Computed values

## a single In adatom on Co(0001)
RPBE results
minimum adatom–Co distance in the ground-state adsorption geometry: 2.77 Å
elevation above the unadsorbed surface's outermost atom at the energetically lowest site: 2.38 Å
QTAIM (Bader) charge at the minimum-energy site: 0.36 e
adatom local spin magnetic moment, magnitude, by Hirshfeld analysis at the energetically most favourable site: 0.12 μB